Calculated properties

With PBEsol on r2SCAN geometries, we obtain for diffusion of interstitial Ir in hexagonal pentatitanium trisilicide [#193] (remark: not checked against measurements; a structure wasn't relaxed in its final electronic state) an activation energy for migration in the [001] direction of 0.40 eV, an activation energy for migration in three dimensions of 2.58 eV and a transition-state solution energy of Ir, highest saddle, vs. elemental bulk Ir of 1.00 eV. With r2SCAN, we obtain for vacancy-mediated Ta diffusion in cubic AlIr [#221] (occupying the Ir lattice site, associated with a missing Ir atom) (remark: not checked against measurements; the ideal crystal is unstable in this method; an upper bound; activation energies built on it missed their lab check) an activation energy for migration in three dimensions of 5.05 eV and an E_saddle,max (solute hops) − E_min (solute–vacancy pair) of 3.16 eV. With r2SCAN, we obtain for diffusion of interstitial Br in rutile germania [#136] (path: the lowest for long-range travel, charge -1) (remark: not checked against measurements) an E_m of 1.08 eV. With RPBE, we obtain for the W adatom on Si-terminated C11b WSi2(101) (ideal cut, lowest-energy termination) (remark: the same calculation in r2SCAN missed its lab check on pure metals' adatoms; a lower path may exist; uses lower magnetic states in which it wasn't relaxed; this ideal face wouldn't be stable in equilibrium) a diffusion barrier E_m perpendicular to [010] of 1.85 eV. With RPBE on r2SCAN geometries, we obtain for vacancy-mediated Cr diffusion in orthorhombic titanium monosilicide [#62] (replacing titanium, paired with a titanium vacancy, with b < c < a) (remark: not checked against measurements; activation energies built on it missed their lab check) an activation energy for migration in the [010] direction of 2.95 eV, an upper bound on the 3D migration barrier of 3.38 eV and an E_saddle,max (solute hops) − E_min (solute–vacancy pair) of 2.43 eV. Calculations on diffusion of interstitial Sn in periclase (magnesium oxide) (path: the lowest for long-range travel, charge +2) with HSE06 (remark: not checked against measurements) yield an E_m of 1.76 eV, an activation volume for migration (positive when the barrier increases with pressure) of 5.0 Å³, a rate of change of the diffusion barrier with equibiaxial tensile strain in the (001) plane, lowest value over orientations of -264 meV/%, a strain derivative of the migration barrier for biaxial strain in the (001) plane (tensile positive), maximum over orientations of 26 meV/%, a minimum strain derivative of the migration barrier over orientations, uniaxial stress along [110] (tensile strain positive) of -192 meV/% and an upper limit over orientations of the slope of hopping barrier versus tensile strain, uniaxial loading along [110] of 12 meV/%. Calculations on vacancy-mediated Re diffusion in cubic AlMo3 [#223] (occupying the Mo lattice site, associated with a missing Mo atom) with PBEsol on r2SCAN geometries (remark: not checked against measurements; an upper bound; activation energies built on it missed their lab check) yield an activation energy for migration in the [100] direction of 3.53 eV, an upper bound on the 3D migration barrier of 3.84 eV and an E_saddle,max (solute hops) − E_min (solute–vacancy pair) of 2.25 eV. Calculations on Si migration by the interstitial mechanism in Ta2AlC [P63/mmc] with HSE06 on r2SCAN geometries (remark: not checked against measurements; a hybrid on so coarse a k-mesh is unreliable in a metal) yield an in-plane migration barrier, (001) plane of 0.43 eV. Calculations on vacancy-mediated Sb diffusion in hexagonal tantalum nitride [#187] (occupying the Ta lattice site, associated with a missing Ta atom) with RPBE on r2SCAN geometries (remark: not checked against measurements; activation energies built on it missed their lab check) yield an in-plane migration barrier, (001) plane of 3.61 eV, an upper bound on the 3D migration barrier of 4.04 eV and an E_saddle,max (solute hops) − E_min (solute–vacancy pair) of 1.61 eV. Calculations on diffusion of the interstitial H in bulk RhAl with RPBE (remark: the same calculation in r2SCAN missed its lab check) yield a migration energy barrier of 0.34 eV. Calculations on vacancy-mediated Fe diffusion on the Sc sublattice in cubic scandia (path: the lowest for long-range travel, charge -3) with HSE06 (remark: not checked against measurements) yield an E_m of 2.44 eV. With optB86b-vdW on r2SCAN geometries, we obtain for vacancy-mediated Nb diffusion in cubic ruthenium monosilicide [#221] (occupying the Ru lattice site, associated with a missing Ru atom) (remark: not checked against measurements; an upper bound; activation energies built on it missed their lab check) an activation energy for migration in three dimensions of 3.17 eV and an E_saddle,max (solute hops) − E_min (solute–vacancy pair) of 2.24 eV. Calculations on vacancy-mediated Fe diffusion in hexagonal titanium silicon carbide [#194] (occupying the Si lattice site, associated with a missing Si atom) with r2SCAN (remark: not checked against measurements; a lower path may be missing; activation energies built on it missed their lab check) yield an in-plane migration barrier, (001) plane of 0.77 eV and an E_saddle,max (solute hops) − E_min (solute–vacancy pair) of 0.68 eV. Calculations on diffusion of the interstitial B along the Σ11 (113)[1-10] symmetric tilt grain boundary in fluorite NiSi2 with r2SCAN (remark: not checked against measurements; a path might leave an antisite behind; some host atoms leave their sites in the lowest form) yield an energy barrier to migration along [1-10] of 1.53 eV, a minimum migration barrier over directions, relative to the bulk value of 1.37 eV and a migration barrier in the easiest direction minus the bulk's, plus the segregation energy of -1.90 eV. With RPBE, we obtain for He migration by the interstitial mechanism in rock-salt TaC [Fm-3m] (path: the lowest for long-range travel) (remark: not checked against measurements) an E_m of 0.62 eV, an activation volume for migration (positive when the barrier increases with pressure) of 2.0 Å³, a rate of change of the diffusion barrier with equibiaxial tensile strain in the (001) plane, lowest value over orientations of -260 meV/%, a strain derivative of the migration barrier for biaxial strain in the (001) plane (tensile positive), maximum over orientations of 35 meV/%, a minimum strain derivative of the migration barrier over orientations, uniaxial stress along [100] (tensile strain positive) of -110 meV/% and an upper limit over orientations of the slope of hopping barrier versus tensile strain, uniaxial loading along [100] of 140 meV/%. With r2SCAN, we obtain for diffusion of interstitial Rh in hexagonal tantalum diboride [#191] (remark: not checked against measurements; the ideal crystal is unstable in this method) an in-plane migration barrier, (001) plane of 4.23 eV, an upper bound on the 3D migration barrier of 4.35 eV, a transition-state solution energy of Rh, highest saddle, vs. elemental bulk Rh of 9.81 eV, an energy cost of the true interstitial over the most stable form, where it replaces a host atom on its site of 4.07 eV and an activation energy for migration as a true interstitial, with no stop on a host atom's site of 0.18 eV. Calculations on diffusion of interstitial Si in orthorhombic dimolybdenum carbide [#60] (axes a < c < b) with HSE06 on r2SCAN geometries (remark: not checked against measurements; a hybrid on so coarse a k-mesh is unreliable in a metal) yield an activation energy for migration in the [001] direction of 1.44 eV. Calculations on diffusion of the interstitial B in bulk C54 TiSi2 with r2SCAN (remark: this method missed its lab check) yield a migration energy barrier of 1.71 eV. With RPBE on r2SCAN geometries, we obtain for diffusion of interstitial Mn in tetragonal ditungsten nitride [#141] (remark: not checked against measurements; the host's order may not be its lowest) an activation energy for migration in three dimensions of 1.05 eV and a transition-state solution energy of Mn, highest saddle, vs. elemental bulk Mn of 5.46 eV. Calculations on vacancy-mediated Ga diffusion in cubic tungsten [#223] (occupying the W lattice site, associated with a missing W atom) with optB86b-vdW on r2SCAN geometries (remark: not checked against measurements) yield an activation energy for migration in three dimensions of 2.78 eV, an E_saddle,max (solute hops) − E_min (solute–vacancy pair) of 1.86 eV and a binding energy of the solute–vacancy pair (positive values mean binding) of 0.27 eV. With RPBE on r2SCAN geometries, we obtain for diffusion of interstitial Rh in cubic cobalt disilicide [#225] (remark: not checked against measurements) an activation energy for migration in three dimensions of 2.39 eV and a transition-state solution energy of Rh, highest saddle, vs. elemental bulk Rh of 1.71 eV. With PBEsol, we obtain for diffusion of interstitial Mn in zinc-blende aluminum arsenide (path: the lowest for long-range travel, charge +2) (remark: not checked against measurements) an E_m of 0.86 eV, an activation volume for migration (positive when the barrier increases with pressure) of 4.3 Å³, a strain derivative of the migration barrier for biaxial strain in the (001) plane (tensile positive) of -19 meV/%, a minimum strain derivative of the migration barrier over orientations, uniaxial stress along [110] (tensile strain positive) of -15 meV/% and an upper limit over orientations of the slope of hopping barrier versus tensile strain, uniaxial loading along [110] of -4 meV/%. Calculations on diffusion of interstitial Fe in trigonal ditantalum nitride [#162] with optB86b-vdW on r2SCAN geometries (remark: not checked against measurements) yield an in-plane migration barrier, (001) plane of 1.55 eV, an upper bound on the 3D migration barrier of 2.07 eV and a transition-state solution energy of Fe, highest saddle, vs. elemental bulk Fe of 5.61 eV. Calculations on vacancy-mediated Os diffusion in hexagonal molybdenum phosphide [#187] (occupying the Mo lattice site, associated with a missing Mo atom) with RPBE on r2SCAN geometries (remark: not checked against measurements; a structure wasn't relaxed in its final electronic state; activation energies built on it missed their lab check) yield an in-plane migration barrier, (001) plane of 3.80 eV, an upper bound on the 3D migration barrier of 5.27 eV and an E_saddle,max (solute hops) − E_min (solute–vacancy pair) of 2.82 eV. With RPBE on r2SCAN geometries, we obtain for vacancy-mediated Au diffusion in tetragonal Ti2CN [#141] (atomically ordered alloy, impurity substituting for titanium and paired with a vacant titanium site) (remark: not checked against measurements; activation energies built on it missed their lab check) an activation energy for migration in the [010] direction of 2.93 eV, an upper bound on the 3D migration barrier of 3.22 eV and an E_saddle,max (solute hops) − E_min (solute–vacancy pair) of 1.62 eV. With PBEsol, we obtain for diffusion of the interstitial O along the metastable form of the coincidence interface of Al3Sc(111) with N-terminated wurtzite AlN(000-1) (4:13 lattice match, 13.9° rotation, strains of 3.2% and 3.2% in AlN) (remark: the same calculation in r2SCAN missed its lab check; an idealized interface; the clean interface may be only metastable) an energy barrier to migration along [10-1] of 1.27 eV, an energy barrier to migration along [-12-1] of 1.27 eV, a minimum migration barrier over directions, relative to the bulk value of 0.84 eV and a migration barrier in the easiest direction minus the bulk's, plus the segregation energy of -1.20 eV. With HSE06, we obtain for diffusion of interstitial Cr in alpha-calcium fluoride (path: the lowest for long-range travel, charge +3) (remark: not checked against measurements) an E_m of 2.09 eV and an activation volume for migration (positive when the barrier increases with pressure) of 6.6 Å³. With r2SCAN, we obtain for diffusion of the interstitial C along the coincidence interface of tetragonal MoSi2(110) with N-terminated TiN(111) (4:9 lattice match, 0.1° rotation, strains of 0.9% and 0.6% in TiN) (remark: this method missed its lab check; an idealized interface; some host atoms leave their sites in the lowest form) an energy barrier to migration along [-111] of 2.12 eV, an E_m in the plane, perpendicular to [-111] of 2.12 eV, a minimum migration barrier over directions, relative to the bulk value of 1.60 eV and a migration barrier in the easiest direction minus the bulk's, plus the segregation energy of -2.01 eV. With RPBE on r2SCAN geometries, we obtain for diffusion of interstitial Li in hexagonal vanadium aluminum carbide [#194] (remark: not checked against measurements; a structure wasn't relaxed in its final electronic state) an in-plane migration barrier, (001) plane of 0.63 eV, an upper bound on the 3D migration barrier of 3.97 eV and a transition-state solution energy of Li, highest saddle, vs. elemental bulk Li of 3.23 eV. Calculations on diffusion of the pair of substitutional W and a vacancy on Al sites along the Σ5 (310)[001] symmetric tilt grain boundary in L12 Al3Sc with RPBE (remark: not checked against measurements) yield an energy barrier to migration along [001] of 2.75 eV, an energy barrier to migration along [1-30] of 3.92 eV, a minimum migration barrier over directions, relative to the bulk value of 0.57 eV and a migration barrier in the easiest direction minus the bulk's, plus the segregation energy of -1.66 eV. Calculations on vacancy-mediated Ti diffusion in tetragonal Al3Ru2 [#139] (occupying the Al lattice site, associated with a missing Al atom) with optB86b-vdW on r2SCAN geometries (remark: not checked against measurements; a lower, disordered structure isn't counted; an upper bound; activation energies built on it missed their lab check) yield an in-plane migration barrier, (001) plane of 0.89 eV, an upper bound on the 3D migration barrier of 3.41 eV and an E_saddle,max (solute hops) − E_min (solute–vacancy pair) of 0.89 eV. Calculations on V migration by the interstitial mechanism in Mo2N [I41/amd] with optB86b-vdW on r2SCAN geometries (remark: not checked against measurements; the host's order may not be its lowest; the perfect host can distort, which makes this less sure; too small to resolve in some methods) yield an activation energy for migration in the [010] direction of 0.03 eV and an activation energy for migration in three dimensions of 0.36 eV.